Computed values

Crystal	Case	Method	Remark	Lower bound on the uptake rate on Ru(0001) relative to that on HfO2 at 250 °C, as log10	Upper limit of log10(R_Ru(0001)/R_HfO2) for uptake at 250 °C
clean (0001) surface of ruthenium in comparison with amorphous HfO2 bearing 6.7 OH per square nanometer	initial uptake of (ethylcyclopentadienyl)(pyrrolyl)ruthenium with no inhibitor, precursor pressure at the surface 10 Pa	transition-state theory on r2SCAN+rVV10 (no better than guessing on published processes)	this method missed its lab check on sticking probabilities; first steps on ideal surfaces, not a film's selectivity; one patch of a glass that a learned potential made; the limits are for a further step that takes 1 s or no time; this approach missed its lab check on selectivity; uptake on HfO2 may be too high; uptake on Ru(0001) may be too high	0.0	6.3